First-principles data

[HSE06] Mg2CdO3 (space group I4/mmm) (remark: doubtful: it includes the strain energy of another functional's geometry): E_f = -2.1 eV per atom